First-principles data

At the DFT (PBEsol) level, Ba2BeN2 [I4/mmm, No. 139] (remark: without LO-TO splitting) shows a highest Γ-point phonon frequency of 1179 cm-1.

According to rVV10, HfMoS3Te [P3m1, No. 156] (at 2 GPa) (remark: without LO-TO splitting) has a highest Γ-point phonon frequency of 415 cm-1.

At the r2SCAN meta-GGA level, ScRh2NiB [P4/mmm, No. 123] (-3% biaxial strain in the (110) plane) (remark: without LO-TO splitting) shows a highest Γ-point phonon frequency of 717 cm-1.

At the DFT (PBEsol) level, Cd6ZrO8 [Fm-3m, No. 225] (remark: without LO-TO splitting) shows a highest Γ-point phonon frequency of 573 cm-1.

At the r2SCAN meta-GGA level, ordered In0.8Ga0.2Sb [Imm2, No. 44] (+2.4% biaxial strain in the (001) plane, other dimensions held) (remark: without LO-TO splitting) shows a highest Γ-point phonon frequency of 188 cm-1.

At the DFT (PBEsol) level, Ra3BaO4 [Cmmm, No. 65] (on the lattice of Ra3SrO4) (remark: without LO-TO splitting) shows a highest Γ-point phonon frequency of 393 cm-1.

At the r2SCAN meta-GGA level, In2Ga3As3Sb2 [R3m, No. 160] (remark: without LO-TO splitting) shows a highest Γ-point phonon frequency of 255 cm-1.

At the DFT (PBEsol) level, ordered Al0.5In0.5Sc [P4/mmm, No. 123] (remark: doubtful: differences from other cells or methods may come from unequal k-meshes, smearings or other settings; without LO-TO splitting) shows a highest Γ-point phonon frequency of 280 cm-1.

At the MACE-MPA-0 (machine-learned potential) level, La3YS6 [P3m1] (remark: without LO-TO splitting) shows a highest Γ-point phonon frequency of 283 cm-1.

According to r2SCAN meta-GGA, BaAu2TiTe4 [I222, No. 23] (remark: without LO-TO splitting) has a highest Γ-point phonon frequency of 279 cm-1.

According to HSE06 hybrid DFT, ScTi5 [P-62m] (on the lattice of ScZr5) (remark: without LO-TO splitting) has a highest Γ-point phonon frequency of 217 cm-1.

At the CHGNet 0.3.0 (machine-learned potential) level, Ti6O [P-31m, No. 162] (+1% uniaxial strain along [11-20]) (remark: without LO-TO splitting) shows a highest Γ-point phonon frequency of 185 cm-1.

At the r2SCAN meta-GGA level, V3Fe [Pm-3n, No. 223] (-2.25% biaxial strain in the (001) plane, other dimensions held) (remark: without LO-TO splitting) shows a highest Γ-point phonon frequency of 391 cm-1.

According to r2SCAN meta-GGA, PbSiP2 [I-42d] (on the lattice of CdSiP2) (remark: without LO-TO splitting) has a highest Γ-point phonon frequency of 573 cm-1.

According to r2SCAN meta-GGA, Zn3MoN4 [Pmn21, No. 31] (-2% biaxial strain in the (001) plane) (remark: without LO-TO splitting) has a highest Γ-point phonon frequency of 862 cm-1.

At the r2SCAN meta-GGA level, ordered AlAs0.4Sb0.6 [I-4m2, No. 119] (+1% biaxial strain in the (001) plane) (remark: without LO-TO splitting) shows a highest Γ-point phonon frequency of 355 cm-1.

According to HSE06 hybrid DFT, Ga6AlAsSb6 [Imm2] (remark: without LO-TO splitting) has a highest Γ-point phonon frequency of 330 cm-1.

At the SevenNet-0 (machine-learned potential) level, Li3AgSi2O6 [P21] (remark: without LO-TO splitting) shows a highest Γ-point phonon frequency of 984 cm-1.

According to PET-MAD-S 1.6+D3(BJ) (machine-learned potential), HgBe4S5 [I-4m2, No. 119] (remark: without LO-TO splitting) has a highest Γ-point phonon frequency of 654 cm-1.

At the rVV10 level, ordered TlI0.5Cl0.5 [Amm2, No. 38] (+0.5% biaxial strain in the (001) plane) (remark: without LO-TO splitting) shows a highest Γ-point phonon frequency of 110 cm-1.

According to CHGNet 0.3.0 (machine-learned potential), SnCSi [Imm2, No. 44] (+1.2% biaxial strain in the (001) plane) (remark: without LO-TO splitting) has a highest Γ-point phonon frequency of 607 cm-1.

According to PET-OMat-S (machine-learned potential), V4C [I41/amd, No. 141] (remark: without LO-TO splitting) has a highest Γ-point phonon frequency of 669 cm-1.

According to rVV10, NiO2F2 [P-1, No. 2] (+2.4% uniaxial strain along [010], other dimensions held) (remark: without LO-TO splitting) has a highest Γ-point phonon frequency of 1186 cm-1.

According to DFT (PBEsol), TaPt3Zn2 [P4/mmm, No. 123] (remark: without LO-TO splitting) has a highest Γ-point phonon frequency of 214 cm-1.

According to PET-OMAD-S (machine-learned potential), BeInAlSe4 [I-4, No. 82] (remark: without LO-TO splitting) has a highest Γ-point phonon frequency of 485 cm-1.

At the SevenNet-0 (machine-learned potential) level, Rb3La3S3Te2Se [Cm] (remark: without LO-TO splitting) shows a highest Γ-point phonon frequency of 193 cm-1.

According to HSE06 hybrid DFT, ScGaAl2N4 [Cmmm] (-1.5% uniaxial strain along [100]) (remark: without LO-TO splitting) has a highest Γ-point phonon frequency of 780 cm-1.

At the HSE06 hybrid DFT level, PdCu2Al [F-43m, No. 216] (remark: without LO-TO splitting) shows a highest Γ-point phonon frequency of 269 cm-1.

At the r2SCAN+D3(BJ) level, Se5S3 [P1, No. 1] (at 2 GPa) (remark: without LO-TO splitting) shows a highest Γ-point phonon frequency of 421 cm-1.

At the r2SCAN meta-GGA level, Ge2MgS2Te [P3m1] (remark: without LO-TO splitting) shows a highest Γ-point phonon frequency of 326 cm-1.

According to MACE-MPA-0 (machine-learned potential), CaCo2Ge2 [I4/mmm, No. 139] (remark: without LO-TO splitting) has a highest Γ-point phonon frequency of 263 cm-1.

According to PET-OMat-S (machine-learned potential), Ta2WMo2C5 [P3m1, No. 156] (remark: without LO-TO splitting) has a highest Γ-point phonon frequency of 702 cm-1.